Calculated properties

r2SCAN on r2SCAN+rVV10 geometries gives an Al atom (in CH3AlClO3; bonded to O and Cl, and to 3 O of the surface) of the adsorbed product of the step O-AlMeCl* + O3 → O-AlCl(OOOMe)* (earlier: AlMe2Cl monomer binds at O-H and loses Me as CH4) on hydroxylated α-Al2O3(0001), with 15.3 bridging OH per nm² (coverage 0.73 per nm²) (remark: the product may have lower forms) a ground-state Bader charge of Al of 2.48 e, a final-state Bader charge of Al, including the core-hole charge of 2.84 e and an extra electrons in the adsorbate's Bader volumes with the core hole relative to the ground state (overestimate of charge transfer) of 0.33.
r2SCAN ΔSCF on r2SCAN+rVV10 geometries predicts that a surface Hf atom (bonded to 6 O, and to F of the adsorbate; 1.3 Å below the adsorbate-free surface's top heavy atom; one of 4 alike) beside the adsorbed product of the step WF6 → WF5* + F* on clean (-111)-oriented monoclinic HfO2 surface (coverage 0.76 × 10¹⁴ cm⁻²) (remark: its lab check passed, but had no case like this; the product may have lower forms; less sure for a transition metal in a compound) has a hafnium 4f7/2 core-electron binding energy shift (ΔCEBE) from the same level in the substrate of 0.18 eV, an initial-state contribution to the Hf 4f7/2 core-level shift relative to the substrate peak of 0.02 eV and a relaxation contribution to the Hf 4f7/2 chemical shift with respect to the substrate peak of 0.16 eV.
ωB97M-V/SMD//B3LYP-D4 predicts that Si-O scission by H3PO4(aq) in Si(OH)3-OGa(OH)2(H2O) (Ga silicate cluster) (associative pathway, 3 additional explicit waters, etchant concentration 1 mol/L) (remark: this method missed its lab check; includes the metal's uptake of water; the metal may hold too few waters; forms with a further bridge, which can be much lower, were left out) has a G_rel of the 1st TS (forming Si–O bond, 25 °C, zero at separated reactants) of 37.0 kJ/mol and a free energy of the adduct intermediate relative to the isolated reactants at 25 °C of 21.9 kJ/mol.
RPBE on rescaled r2SCAN geometries gives an O_i center in nickel disilicide (No. 225) (energetically preferred site, O with 2 Si and 1 Ni neighbors, referenced to O2 gas) (remark: not checked against measurements) a dissolution energy neglecting zero-point vibrations of -0.66 eV and a ZPE-corrected solution energy (ZPE from r2SCAN) of -0.61 eV.
PBE0-D3(BJ)//ωB97X-D3(BJ) predicts that the gas-phase protolysis Ni(CH2CHCH2)Cp + CH3CH2OH → Ni(CH3CH2O)Cp + CH3CHCH2 (remark: the same calculation in ωB97M-V missed its lab check on activation energies) has an activation enthalpy ΔH‡ at 298 K for the triplet pathway from isolated reactants of 44.2 kJ/mol.
HSE06 on r2SCAN geometries predicts that a Ga atom (bonded to 4 O; 3.81 Å from the defect) at an O vacancy (charge +2; the missing O was bonded to 2 Ga and 1 Zn; nearest metals Ga at 2.0 Å, Ga at 2.4 Å, Zn at 2.9 Å, Ga at 3.0 Å and Zn at 3.7 Å) in amorphous Ga-Zn-O with Ga:Zn = 2:1 (remark: such values missed their lab check; a learned potential made the glass; includes a lasting rearrangement of the glass) has a ⁷¹Ga quadrupolar coupling constant C_Q of 23.4 MHz.
hybrid DFT (HSE06) gives the Al_Zr–La_Hf center in ordered Hf0.5Zr0.5O2 (No. 7) (polar orthorhombic phase, Hf and Zr in alternate (001) planes, charge -1, spin 1/2, about C1 symmetry, nucleus: Hf with 7 O at 2.05 to 2.20 Å, 3.27 Å from the atom with the most spin) (remark: this charge is never the stable one) a Voronoi atomic spin population ρ of -0.005 electrons and a d-projected spin magnetization within the atom's PAW sphere of -0.004 electrons.
DFT (PBEsol) predicts that rutile-type TiO2 with 4 substitutional V and 1 vacancy, both on the Ti sublattice, per 16 formula units (most stable arrangement identified, C2 cell fully relaxed at 0 GPa) (remark: not checked against measurements) has a lowest non-acoustic phonon frequency at the gamma point (47-atom cell, LO-TO splitting omitted) of 40 1/cm and a maximum optical phonon frequency at Γ (47-atom cell, LO–TO splitting neglected) of 914 1/cm.
LAK on r2SCAN geometries gives an O atom (bonded to 3 In and 2 Zn; to 2 In and 2 Zn without the defect; 3.44 Å from the defect) at interstitial H (charge -1; as a hydroxyl; nearest metals Zn at 2.5 Å, Zn at 2.6 Å, In at 2.7 Å, In at 2.8 Å and In at 2.9 Å) in amorphous In-Zn-O with In:Zn = 2:1 (remark: such values missed their lab check; a learned potential made the glass; metals trap two of the electrons, and in HSE06 such forms are almost never as stable as charge +1; includes a lasting rearrangement of the glass) a ¹⁷O NMR quadrupolar coupling parameter C_Q of -1.98 MHz.
rev-vdW-DF2 gives the band of the symmetric Mo-F stretch of F bonded to Ir and Mo (mixed with the skeletal bend at Mo bonded to five F and Ir; the higher in wavenumber of 2 such; one mode per cell) at the reacting site after the step MoF6 → MoF5* + F* on adsorbate-free Ir(111) (1.0 nm² supercell) (remark: the product may have lower forms) a ⟨d⟩ of the stretching bonds of 2.144 Å.
HSE06 on r2SCAN geometries predicts that an O atom (neighbours Zn at 1.90 Å (which has 4 O), Zn at 1.96 Å (4 O), Zn at 2.03 Å (3 O), Zn at 2.20 Å (4 O); 2.67 Å from the defect) at an O vacancy with one H 2.8 Å away (charge -1; as H on metal; the missing O was bonded to 3 Ga; the metals nearest to the vacant site are Ga at 1.5 Å, Ga at 1.6 Å, Ga at 2.5 Å, Zn at 3.3 Å and Zn at 3.7 Å) in amorphous Ga-Zn-O with Ga:Zn = 1:2 (remark: such values missed their lab check; a learned potential made the glass; metals trap two of the electrons, and in HSE06 such forms are almost never as stable as charge +1; the sign means little, as η is near 1) has a ¹⁷O NMR quadrupolar coupling parameter C_Q of 2.04 MHz and a quadrupole asymmetry parameter η of 0.94.
hybrid DFT (HSE06) gives the Zn_Sn–V_O center in cassiterite (tin dioxide) (most favourable atomic arrangement for each defect charge) (remark: the supercell may bias an open shell's anisotropy; a charge isn't stable at this strain; not checked against measurements) a CTL (+1/0) referenced to the valence band edge, -2% in-plane biaxial strain on (001) of 0.653 eV.
a mean-field microkinetic model on rev-vdW-DF2 (worse than guessing on published processes) predicts that thermal ALD of Cu on Cu(111) from [Cu(iPr-amd)]2, then NH3, then H2 (doses: 10 Pa for 2 s then 100 Pa for 10 s then 100 Pa for 10 s, with 5 s purges, iPr-amd: N,N'-diisopropylacetamidinate) (remark: this model missed its lab check; the precursor already loosens a ligand as it lands; the model has no sink for the precursor's carbon, so any that stays limits growth; no sign that the precursor is stable; rests on which adsorbates are assumed to crowd each other; near this end, growth that counts as self-limited may still rise with the dose) has an upper temperature limit of the ALD window (scanned from 50 to 400 °C) of 75 °C.
ωB97M-V/SMD//B3LYP-D4 with no outer waters gives the aqueous conversion of [Zn(C6H18N4)(H2O)2]²⁺ (distorted octahedral, singlet, ligand bound by 4 amine N) to [Zn(C6H18N4)(H2O)]²⁺ (trigonal bipyramidal, singlet, ligand bound by 4 amine N) (balanced by liquid water; ligand, in any protonation state: triethylenetetramine) (remark: not checked against measurements) a standard Gibbs energy difference (products − reactants) at 25 °C of -8.1 kJ/mol.
r2SCAN on HSE06 geometries predicts that the N_O–V_Mg center in rock-salt magnesium oxide (charge +1, spin 1, about Cs symmetry, nucleus: O with 5 Mg at 2.00 to 2.07 Å, 2.97 Å from the atom with the most spin) (remark: in a test radical the isotropic part was over 25% off the all-electron value) has a ¹⁷O hyperfine coupling (Axx + Ayy + Azz)/3 of -2.55 MHz and a ¹⁷O anisotropic HFCC A_aniso (A∥ = A_iso + 2A_aniso) of -1.75 MHz.
r2SCAN with spin–orbit coupling predicts that MoCo2B4 (No. 71) (remark: not checked against measurements) has an electron-phonon coupling constant λ of 0.182, an a-axis transport EPC constant of 0.172, a λtr along the b axis of 0.213, a transport EPC constant λtr (c axis) of 0.180 and a logarithmically averaged phonon energy ħω_log of 35.1 meV.
r2SCAN+rVV10 predicts that ferroelectric orthorhombic (Pca2_1) Hf0.5Zr0.5O2(111) sandwiched between short-circuited Pt(111) electrodes (6 cation planes thick, ordered alloy, fcc Pt strained to fit the film, abrupt single-domain model, polarization counted from cubic fluorite, with 1/2 O added and 1/2 H added for each outermost cation at its top interface, polarized away from the top interface) (remark: not checked against measurements; an electrode reconstructed; an electrode reconstructed in the reference capacitor) has a Φn(top interface) − Φn(stoichiometric top interface) of 0.53 eV.
DFT (r2SCAN) predicts that Ga migration by the interstitial mechanism in TaSi2 (P6222) has a Ga magnetic moment at the saddle point of 0 μB, a transition-state relaxation volume of 19.6 Å3, a shortest Ga–Si separation in the transition-state geometry of 2.25 Å and a shortest Ga–Ta separation in the transition-state geometry of 2.52 Å.
r2SCAN+rVV10 predicts that the etch step (*O)3Si(OH) + HF(g) + NH3(g) → (*O)3SiF + H2O(g) + NH3(g) (HF replacing OH, with NH3 as the proton's relay) on amorphous SiO2 surface with 4.1 OH nm⁻² (at one SiO₄ unit with initial-state Si–O distances of 1.59, 1.61, 1.64 and 1.65 Å, lateral cell area 1.45 nm²) (remark: not checked against measurements; a proton is already shared or passed in the adsorbed state; one patch of a glass that a learned potential made; one site of one small amorphous model; the surface is metastable, as it has a lower form) has a total co-adsorption energy of the two molecules in the initial state, negative for binding of -1.83 eV.
r2SCAN+rVV10//rev-vdW-DF2 gives the reaction Ru(Me-amd)2(CO)2* → Ru(Me-amd)(CO)2* + Me-amd* on Ru(0001) precovered with 10.1 H per nm² (1.59 nm² cell, Me-amd: N,N'-dimethylacetamidinate) (remark: the same calculation in rev-vdW-DF2 missed its lab check on clean surfaces' barriers; the search may have missed a lower arrangement of the layer; the clean surface was searched harder than the layer; it binds differently on the clean surface) a ΔΔE_TS (covered − clean, each vs. gas phase) of 1.20 eV.
r2SCAN with HSE06 band edges gives a Zn_i center in ordered Ga0.25Al0.75P (No. 215) (atomically ordered alloy) (remark: a lower state may be missing; the guest may have taken a host atom's site) an E_ZPL (hole capture, initial charge 0) of 1.36 eV, a dFC (hole capture, initial charge state 0) of 0.61 eV and a free-to-bound emission linewidth at 300 K (hole capture in charge state 0) of 0.43 eV.
HSE06 on r2SCAN geometries predicts that SiGe (F-43m) with Zn on 3.12% of the Si sites (7.3×10²⁰ cm⁻³) (ordered alloy, periodic array of neutral dopants, at the undoped r2SCAN lattice, no spin-orbit coupling) (remark: this method missed its lab check; the band is ill-defined at some k-points; the mass is rough, as the band is strongly mixed) has a hole Drude effective mass of 0.358 m_0 and a bare plasma frequency ωp of 2.37 eV.
HSE06 ΔSCF on r2SCAN+rVV10 geometries predicts that a Ta atom (in Cl4Ta; bonded to 4 Cl, and to O of the surface) of the adsorbed product of the step O-H* + TaCl5 → O-TaCl4* + HCl on hydroxylated hexagonal La2O3(0001), with 10.0 OH per nm² (coverage 0.83 per nm²) (remark: its lab check passed, but had no case like this; one of several forms of this termination; the surface is metastable, as it has a lower form; its calibration, in a metal, may not carry over; the product may have lower forms; a little less sure, as it converged slowly; less sure for a transition metal in a compound) has a binding energy Eb of the tantalum 4f7/2 level with respect to the vacuum level of the surface without adsorbates (calibrated to one measured line) of 31.12 eV.
HSE06 on r2SCAN geometries predicts that an In atom (bonded to 6 O; to 5 O without the defect; 2.75 Å from the defect) at interstitial H (charge -1; as a hydroxyl; nearest metals Zn at 2.4 Å, Zn at 2.7 Å, Zn at 2.7 Å, In at 2.8 Å and In at 2.9 Å) in amorphous In-Zn-O with In:Zn = 1:3 (remark: such values missed their lab check, which had only other elements; a learned potential made the glass; it may ionize in a larger cell; metals trap two of the electrons, and in HSE06 such forms are almost never as stable as charge +1; includes a lasting rearrangement of the glass) has a QCC C_Q for In-115 of 98 MHz.
HSE06 on r2SCAN geometries gives a Zn atom (bonded to 4 O at 1.94 to 2.10 Å) in amorphous In-Zn oxide (In:Zn = 1:1) (defect-free, quenched sample 5) (remark: such values missed their lab check; a learned potential made the glass) a ⁶⁷Zn C_Q of 20.3 MHz.
ωB97X-D3(BJ) predicts that the association complex formed by Ti(CH3)Cl3 and AlCl3 in the gas phase before they exchange ligands to yield TiCl4 and Al(CH3)Cl2 (singlet spin state) has a S_rel (298 K, 1 bar, separated reactants as zero) of -162.2 J/(mol K), a Cl–Al bond length (additional bond between the reactants) of 2.20 Å, a Cl-Al Mayer bond order (extra bond between the reactants) of 0.78 and a Hirshfeld group charge Q of the atoms originating from the first reactant of 0.08 e.
BEEF-vdW + harmonic transition-state theory on rescaled rev-vdW-DF2 geometries and vibrations gives P diffusion toward the bulk at the tetragonal MoSi2(112) surface with Si termination (1.2 × 10¹⁴ P atoms/cm², from the preferred adsorption site to the preferred site up to 2.15 Å below the surface) (remark: not checked against measurements; the saddle leads to a state with a displaced host atom) a base-10 logarithm of the rate constant in s⁻¹ at 200 °C of -35.3, a base-10 logarithm of the rate constant in s⁻¹ at 300 °C of -26.9 and a base-10 logarithm of the rate constant in s⁻¹ at 400 °C of -21.0.
DFT (r2SCAN) gives a C_O center in m-zirconia (O site in a shell of 3 Zr, mean radius 2.09 Å, charge states +5 and +4 with net moments of 1 μB and 0 μB respectively, the +4 state being metastable) (remark: it has rearranged away from the named sites; one charge is never the lowest (negative U); such barriers missed their lab check, and real ones can be far lower) a classical barrier for electron capture at charge state +5 (configuration-coordinate diagram) of 0.20 eV and an activation barrier for capture of an electron at charge +5, Marcus model of 0.09 eV.
HSE06 ΔSCF on r2SCAN+rVV10 geometries gives a C atom (in C2F3; bonded to 2 F and C, and to Si of the surface) of reacted hexafluorobutadiene (split into C2F3 (on N and Si), C2F2 (on N and Si) and F (on Si)) on bare (0001)-oriented β-Si3N4 surface (coverage 0.67 × 10¹⁴ cm⁻²) (remark: its lab check passed, but had no case like this; the surface is metastable, as it has a lower form; other products may be lower; less sure, as electrons probably drifted into a level that the hole pulls down) a binding energy Eb of the carbon 1s level with respect to the vacuum level of the surface without adsorbates (calibrated to one measured line) of 294.84 eV.
hybrid DFT (HSE06) gives a Ni_Hf center in zircon-type hafnium silicate (net spin moment: 3 μB for charge +1, 2 μB for charge 0) (remark: such barriers missed their lab check, and real ones can be far lower) a classical hole capture barrier at charge 0 from the configuration coordinate diagram of 0.00 eV and an activation barrier for capture of a hole at charge 0, Marcus model of 0.00 eV.
RPBE//r2SCAN+rVV10 gives the removal of one surface atom as CCl4(g) on 4H-SiC(0001), with one H on each top Si atom, after replacing 9.2 H per nm² by Cl (0.98 nm² cell) (remark: not checked against measurements; a rebuilt layer, which a real surface needn't reach; an upper bound; on the hexagonally stacked one of this polytype's two terraces) a ΔE_removal at the most favorable site found, with any ligands drawn from the surface of 9.46 eV.
DFT (r2SCAN) predicts that an O atom (bonded to 2 In and 1 Ga; 3.11 Å from the defect) at an O vacancy (charge 0; the missing O was bonded to 3 In and 1 Ga; nearest metals Ga at 1.6 Å, In at 2.0 Å, In at 2.3 Å, In at 2.7 Å and Ga at 3.4 Å) in amorphous In-Ga-O with In:Ga = 3:1 (remark: not checked against measurements; a learned potential made the glass; it may ionize in a larger cell; with the core hole its sign may differ) has an initial-state O 1s core-level binding energy shift relative to the O average in the defect-free film of 0.18 eV and an initial-state oxygen 1s core-electron binding energy minus that of the same atom without the defect of 0.14 eV.